{"formula": "N2H4 on Ru(0001) with 2.9 preadsorbed PF3 per nm²", "case": "lateral cell area: 1.02 nm²", "xc": "rev-vdW-DF2", "minimum adsorbate–surface N–Ru distance [Å]": 2.19, "N–H bond distance in the adsorbate [Å]": 1.03, "nitrogen–nitrogen bond length in the adsorbate [Å]": 1.48}